PET-OMat-S (machine-learned potential) run on Hf2CSi (No. 31) finished: E_form = -0.53 eV atom⁻¹